DFT results

HSE06 on r2SCAN+rVV10 geometries gives HfO2:Sr (Pca2₁, 3.12% cation-site substitution, 1.56% of O sites vacant for charge balance) ((001) layer under equibiaxial strain of -1%, one Hf31SrO63 special quasi-random cell, domain-wall-free switching through Pbcm with oxygen displaced across the cation layers) (remark: not checked against measurements) a switching barrier of 179.0 meV per formula unit.

RPBE//rev-vdW-DF2 gives CH3CH(a) → CH2CH(a) + H(a) on the Ru(10-11) facet an activation barrier from the adsorbed reactant of 0.53 eV.

r2SCAN+rVV10 on rescaled r2SCAN geometries predicts that O migration by the interstitial mechanism in Nb (Im-3m) (remark: the same calculation in r2SCAN missed its lab check on diffusivities) has a migration barrier for diffusion in three dimensions (without zero-point energy) of 1.17 eV and a migration barrier for diffusion in three dimensions (with zero-point energy from r2SCAN) of 1.15 eV.

HSE06 gives O-vacancy defect near the interface of an amorphous HfO2 film on amorphous InGaZn4O7 (6.6 Å from interface 2 in a-InGaZn4O7, coordinated by 1 Ga, 1 In and 2 Zn) (remark: one site in one model; one charge is only metastable; the glass itself may hold the carrier; a lower structure may be missing; this method missed its lab check; includes rebonding) a vertical level above valence band of amorphous InGaZn4O7 (charge +1 to +2) of 0.87 eV, a relaxation energy after the vertical transition (charge +1 to +2) of 2.27 eV and a mass-weighted displacement ΔQ between the charge states (+2/+1) of 16.4 amu^½ Å.

RPBE//r2SCAN+rVV10 gives the reaction O-MoCl4* + HCOOH → O-MoCl3(O2CH)* + HCl (co-reactant's ligand exchange; following O-H* + MoCl5 → O-MoCl4* + HCl; the grafted Mo is bonded to one O of the surface) on α-cristobalite SiO2(101) terminated by 4.9 non-geminal single silanol groups per nm² (surface supercell of 1.63 nm²) (remark: not checked against measurements) an adsorption energy before reaction (negative if bound) of -0.13 eV, a reaction energy (from the separated reactants to the separated products) of 0.19 eV and a reaction energy (from the separated reactants to the adsorbed products, before desorption) of 0.68 eV.

PBE0-D3(BJ)//ωB97X-D3(BJ) gives e + SiF3(OSiH3) → F + SiF2(OSiH3)+ + 2e (dissociative ionization, gas phase) (remark: not checked against measurements) a thermochemical threshold energy at 0 K of 14.75 eV.

PBEsol on r2SCAN geometries predicts that the model's 11 O atoms bonded to three Hf and one Ta in the amorphous HfO2 in a stack of metal-insulator-metal stack (amorphous HfO2, TaN(001) electrodes) (remark: atoms' shifts narrowly missed their lab check; one small model of the interface; the shift's zero is unsure by a few tenths of an eV) has a mean initial-state O 1s binding-energy shift (relative to the mean line 3 to 5.5 Å from the metal in the amorphous HfO2) of 0.33 eV, a lowest initial-state O 1s binding-energy shift (relative to the mean line 3 to 5.5 Å from the metal in the amorphous HfO2) of -0.03 eV and a highest initial-state O 1s binding-energy shift (relative to the mean line 3 to 5.5 Å from the metal in the amorphous HfO2) of 0.61 eV.

optB88-vdW//r2SCAN+rVV10 predicts that the reaction [C4H10O3P]H* + HfCp(NMe2)3 → [C4H10O3P]Hf(C5H5)(NMe2)2* + HNMe2 (HfCp(NMe2)3 = (cyclopentadienyl)tris(dimethylamido)hafnium) at a full inhibitor layer of butylphosphonic acid (bound by BuPO3H2 → PC4H10O3* + ½ H2; 5.4 per nm²), less one molecule per cell, on clean W(110) surface (supercell area of 1.48 nm²) (remark: not checked against measurements; a product has no bond to the surface, and might desorb; the reference layer relaxed to a lower form; the separated products may be too high) has a reaction energy (from the separated reactants to the separated products) of 0.16 eV.